amorphous SiO₂ with 4.1 OH per 100 Å² of surface, Mo(C6H6)2 adsorbed, 1.45 nm² cell
functional: transition-state theory on HSE06-D3(BJ)//r²SCAN+rVV10
remark: not checked against measurements; a structure isn't fully relaxed; one patch of a glass that a learned potential made; the slab has a lower form
Arrhenius activation energy for molecular desorption (250 °C): 0.99 eV
log10 of the rate coefficient for molecular desorption in s⁻¹ at 150 °C: 4.9
log10 of the rate coefficient for molecular desorption in s⁻¹ at 250 °C: 7.2
log10 of the rate coefficient for molecular desorption in s⁻¹ at 350 °C: 8.7
log10 of the rate coefficient for molecular desorption in s⁻¹ at 450 °C: 9.8

amorphous HfO₂ with 6.7 OH per 100 Å² of surface, H2O adsorbed on a full inhibitor layer of methanesulfonic acid (bound by MeSO3H + OH* → CH3SO3* + H2O; 4.2 per nm²), 1.19 nm² cell
functional: transition-state theory on rev-vdW-DF2//r²SCAN+rVV10
remark: r2SCAN+rVV10 missed its lab check on layers' densities and losses; one patch of a glass that a learned potential made
Arrhenius activation energy for molecular desorption (250 °C): 0.70 eV
log10 of the rate coefficient for molecular desorption in s⁻¹ at 150 °C: 8.2
log10 of the rate coefficient for molecular desorption in s⁻¹ at 250 °C: 9.8
log10 of the rate coefficient for molecular desorption in s⁻¹ at 350 °C: 10.9
log10 of the rate coefficient for molecular desorption in s⁻¹ at 450 °C: 11.6

bare Ru(0001) surface, trimethylaluminium adsorbed on a full inhibitor layer of (dimethylamino)trimethylsilane (bound by SiMe3(NMe2) → SiC5H14N* + ½ H2; 1.9 per nm²), less one molecule per cell,, 1.57 nm² cell
functional: transition-state theory on rev-vdW-DF2//r²SCAN+rVV10
remark: not checked against measurements; with estimated vibrations
Arrhenius activation energy for molecular desorption (250 °C): 1.56 eV
log10 of the rate coefficient for molecular desorption in s⁻¹ at 150 °C: -0.2
log10 of the rate coefficient for molecular desorption in s⁻¹ at 250 °C: 3.4
log10 of the rate coefficient for molecular desorption in s⁻¹ at 350 °C: 5.8

NH₂/NH-terminated amorphous Si₃N₄ (4.3 NH₂/nm², 4.3 NH/nm²), W(CO)6 adsorbed, 1.16 nm² cell
functional: transition-state theory on HSE06-D3(BJ)//r²SCAN+rVV10
remark: not checked against measurements; one patch of a glass that a learned potential made; the slab has a lower form
Arrhenius activation energy for molecular desorption (250 °C): 0.61 eV
log10 of the rate coefficient for molecular desorption in s⁻¹ at 150 °C: 9.6
log10 of the rate coefficient for molecular desorption in s⁻¹ at 250 °C: 11.0
log10 of the rate coefficient for molecular desorption in s⁻¹ at 350 °C: 11.9
log10 of the rate coefficient for molecular desorption in s⁻¹ at 450 °C: 12.6

bare W(110) surface, HfCl4 adsorbed on a full inhibitor layer of tris(dimethylamino)(methyl)silane (bound by SiMe(NMe2)3 → SiC5H15N2* + C2H6N*; 1.3 per nm²), less one molecule per cell,, 1.48 nm² cell
functional: transition-state theory on optB88-vdW//r²SCAN+rVV10
remark: not checked against measurements; with estimated vibrations
Arrhenius activation energy for molecular desorption (250 °C): 2.88 eV
log10 of the rate coefficient for molecular desorption in s⁻¹ at 150 °C: -16.0
log10 of the rate coefficient for molecular desorption in s⁻¹ at 250 °C: -9.4
log10 of the rate coefficient for molecular desorption in s⁻¹ at 350 °C: -5.0

amorphous Al₂O₃ with 7.2 OH per 100 Å² of surface, bis(cyclopentadienyl)dihydridomolybdenum adsorbed on a full inhibitor layer of bis(dimethylamino)dimethylsilane (bound by SiMe2(NMe2)2 + H* → SiC4H12N* + C2H7N; 1.8 per nm²), 1.11 nm² cell
functional: transition-state theory on rev-vdW-DF2//r²SCAN+rVV10
remark: not checked against measurements; one patch of a glass that a learned potential made; the slab has a lower form; with estimated vibrations
Arrhenius activation energy for molecular desorption (250 °C): 0.43 eV
log10 of the rate coefficient for molecular desorption in s⁻¹ at 150 °C: 11.9
log10 of the rate coefficient for molecular desorption in s⁻¹ at 250 °C: 12.9

amorphous TiO₂ with 4.1 OH per 100 Å² of surface, tricarbonyl(trimethylenemethane)ruthenium adsorbed on a full inhibitor layer of trimethoxy(propyl)silane (bound by Si(nPr)(OMe)3 + H* → SiC5H13O2* + CH4O; 2.0 per nm²), 1.46 nm² cell
functional: transition-state theory on HSE06-D3(BJ)//r²SCAN+rVV10
remark: not checked against measurements; one patch of a glass that a learned potential made; with estimated vibrations
Arrhenius activation energy for molecular desorption (250 °C): 0.59 eV
log10 of the rate coefficient for molecular desorption in s⁻¹ at 150 °C: 10.5
log10 of the rate coefficient for molecular desorption in s⁻¹ at 250 °C: 11.9
log10 of the rate coefficient for molecular desorption in s⁻¹ at 350 °C: 12.8

Cu₂O(100) with bridging OH at an areal density of 5.6/nm², standing in for copper's native oxide, dicarbonyl(cyclopentadienyl)(ethyl)ruthenium adsorbed, 1.43 nm² cell
functional: transition-state theory on r²SCAN+rVV10
remark: not checked against measurements
Arrhenius activation energy for molecular desorption (250 °C): 0.72 eV
log₁₀ of the Arrhenius prefactor for desorption of the intact molecule, in s⁻¹, at 250 °C: 17.7
log10 of the rate coefficient for molecular desorption in s⁻¹ at 150 °C: 9.1
log10 of the rate coefficient for molecular desorption in s⁻¹ at 250 °C: 10.7
log10 of the rate coefficient for molecular desorption in s⁻¹ at 350 °C: 11.8
log10 of the rate coefficient for molecular desorption in s⁻¹ at 450 °C: 12.6

amorphous Ta₂O₅ with 4.7 OH per 100 Å² of surface, MoCl5 adsorbed on a full inhibitor layer of ethanol (bound by EtOH + OH* → C2H5O* + H2O; 4.7 per nm²), less one molecule per cell,, 1.27 nm² cell
functional: transition-state theory on HSE06-D3(BJ)//r²SCAN+rVV10
remark: not checked against measurements; it binds more strongly between the inhibitors; one patch of a glass that a learned potential made; rates may be too high at low temperature; the slab has a lower form; with estimated vibrations
Arrhenius activation energy for molecular desorption (400 °C): 1.12 eV
log10 of the rate coefficient for molecular desorption in s⁻¹ at 250 °C: 6.1
log10 of the rate coefficient for molecular desorption in s⁻¹ at 400 °C: 8.5
log10 of the rate coefficient for molecular desorption in s⁻¹ at 550 °C: 10.0

bare Cu(111), (tert-butyl)(dimethylamino)dimethylsilane adsorbed, 0.88 nm² cell
functional: transition-state theory on optB88-vdW//r²SCAN+rVV10
remark: not checked against measurements
Arrhenius activation energy for molecular desorption (250 °C): 0.82 eV
log10 of the rate coefficient for molecular desorption in s⁻¹ at 150 °C: 7.6
log10 of the rate coefficient for molecular desorption in s⁻¹ at 250 °C: 9.5
log10 of the rate coefficient for molecular desorption in s⁻¹ at 350 °C: 10.7
log10 of the rate coefficient for molecular desorption in s⁻¹ at 450 °C: 11.6

clean TiN(100), bis(cyclopentadienyl)ruthenium adsorbed on a full inhibitor layer of aniline (bound by aniline → C6H6N* + ½ H2; 4.5 per nm²), less one molecule per cell,, 1.78 nm² cell
functional: transition-state theory on r²SCAN+rVV10
remark: not checked against measurements; with estimated vibrations
Arrhenius activation energy for molecular desorption (250 °C): 1.24 eV
log₁₀ of the Arrhenius prefactor for desorption of the intact molecule, in s⁻¹, at 250 °C: 16.3
log10 of the rate coefficient for molecular desorption in s⁻¹ at 150 °C: 1.5
log10 of the rate coefficient for molecular desorption in s⁻¹ at 250 °C: 4.3
log10 of the rate coefficient for molecular desorption in s⁻¹ at 350 °C: 6.2

bare Mo(110), tricarbonyl(cycloheptatriene)molybdenum adsorbed on a full inhibitor layer of bis(dimethylamino)dimethylsilane (bound by SiMe2(NMe2)2 → SiC6H17N2* + ½ H2; 2.0 per nm²), less one molecule per cell,, 1.54 nm² cell
functional: transition-state theory on optB88-vdW//r²SCAN+rVV10
remark: not checked against measurements; the adsorbed molecule has taken so much charge that it has all but reacted; with estimated vibrations
Arrhenius activation energy for molecular desorption (250 °C): 5.25 eV
log10 of the rate coefficient for molecular desorption in s⁻¹ at 150 °C: -41.2
log10 of the rate coefficient for molecular desorption in s⁻¹ at 250 °C: -29.2
log10 of the rate coefficient for molecular desorption in s⁻¹ at 350 °C: -21.1